Computed values

When Ta2NbCo9 (P-3m1) is calculated with DFT (PBE), the volume is 12.0 Å³/atom.